Formula  Symmetry  Case  Functional  Remark  Result
NH2NH(ad) on a Ru(10-15) slab preloaded with 1.8 C5H4Et groups per nm²  -  surface cell area 1.69 nm²  RPBE//rev-vdW-DF2  the same calculation in rev-vdW-DF2 missed its lab check on clean surfaces; the clean surface was searched harder than the layer; the clean surface's cell may differ in width  change in adsorption energy from the clean surface (positive if weaker) 0.48 eV
Ta2Si  I4/mcm  free-standing 0.64 nm diameter [001] nanowire, 10 atoms per repeat, as Ta6Si4  RPBE on rescaled r2SCAN geometries  functionals differ widely on its moments  largest atomic magnetic moment 0.09 μB; lowest atomic magnetic moment (negative if opposed to the largest) -0.09 μB; net sum of the atomic magnetic moments (per 10-atom cell) 0.00 μB